According to PBE, In<sub>3</sub>GaO<sub>6</sub> (R3) (-1% isotropic strain within the (0001) plane) has a length of lattice vector a of 5.400 Å, a cell parameter along the c axis of 14.58 Å, a mass per unit volume of 6.900 g/cc, an average nearest-neighbor distance ⟨d<sub>NN</sub>⟩ of 2.068 Å, a shortest bond length from In to its first coordination sphere of 2.125 Å and a longest In bond length in the first coordination shell of 2.302 Å.

According to PBE, Ga<sub>3</sub>Al<sub>3</sub>NAs<sub>5</sub> (Pmm2) (+1.6% isotropic strain within the (001) plane) has a longest Ga bond length in the first coordination shell of 2.474 Å and a lattice strain Δd/d<sub>0</sub> of the (001) planes of -1.510 %.